PET-OMAD-S (machine-learned potential) gives Lu2Sc4Al2N (I4/mmm) an aggregate shear-wave velocity VS of 2.908 km/s and a Debye temperature derived from elastic moduli of 354.9 K.
r2SCAN gives Mg2ZnCdS4 (Cm) an aggregate shear-wave velocity VS of 2.612 km/s and a Debye temperature derived from elastic moduli of 309.6 K.
SevenNet-0 (machine-learned potential) gives Co2RuNiCu3 (Amm2) an aggregate shear-wave velocity VS of 2.089 km/s and a Debye temperature derived from elastic moduli of 308.2 K.
PET-OMAD-S (machine-learned potential) predicts that NaLi2Ca6N3Se3 (C2/m) has an aggregate shear-wave velocity VS of 3.817 km/s and a Debye temperature derived from elastic moduli of 472.4 K.
PET-MAD-S 1.6 (machine-learned potential) gives BaSr3Zn8Al2Sn6 (Fmm2) an aggregate shear-wave velocity VS of 1.661 km/s and a Debye temperature derived from elastic moduli of 194.2 K.
r2SCAN predicts that CsKAcBiTe4 (P2/m) has an aggregate shear-wave velocity VS of 1.572 km/s and a Debye temperature derived from elastic moduli of 149.1 K.
SevenNet-0 (machine-learned potential) gives Mg2MnCdS2Te2 (Cm) an aggregate shear-wave velocity VS of 1.752 km/s and a Debye temperature derived from elastic moduli of 192.7 K.
PET-MAD-S 1.6 (machine-learned potential) gives TiNb5Ge2 (Amm2) an aggregate shear-wave velocity VS of 1.905 km/s and a Debye temperature derived from elastic moduli of 250.3 K.